First-principles data

Q: What does DFT-PBEsol give for TaW2MoP4 (Pmm2)?
A: The D(E) averaged from about 0.4 eV below to about 0.4 eV above E_F is 0.406 states/eV per atom.

Task: estimate the DFT (LDA) result for the P_Te defect in InTe (I4/mmm) (25% P-doped, under +1% (001) epitaxial strain).
Answer: D(E) averaged from about 0.4 eV below to about 0.4 eV above E_F 0.354 states/eV per atom

Q: What does rev-vdW-DF2 give for BaPtSi3 (I4mm)?
A: The D(E) averaged from about 0.4 eV below to about 0.4 eV above E_F is 0.308 states/eV per atom.

Task: estimate the r²SCAN+rVV10 result for the I_S defect (next to 1 Mo and 2 W) in TaWMo2S8 (Pmm2) (site fraction 1/16).
Answer: D(E) averaged from about 0.4 eV below to about 0.4 eV above E_F 0.241 states/eV per atom